[linear response in r²SCAN] NaZnGe in Imm2: electron-phonon coupling constant λ = 0.99
[linear response in PBEsol] rhombohedral V3N2 in #167: electron-phonon coupling constant λ = 0.59
[linear response in r²SCAN] YRuB2 in Pnma: electron-phonon coupling constant λ = 1.14
[linear response in r²SCAN] tetragonal Ho2ZnSb4 in #115: electron-phonon coupling constant λ = 0.42